low-density amorphous structure of InGaZnO4 at 5.24 grams per cubic centimetre, Ga atom (bonded to 4 O; 3.53 Å from the defect) at an O vacancy (charge +2; the missing O was bonded to 1 Ga and 2 Zn; nearest metals Zn at 1.9 Å, Zn at 2.0 Å, Ga at 2.2 Å, Zn at 3.3 Å and Ga at 3.5 Å); HSE06 on r²SCAN geometries (remark: such values missed their lab check; a learned potential made the glass; the sign means little, as η is near 1); ⁷¹Ga quadrupole coupling C_Q (eQV_zz/h): -21.6 MHz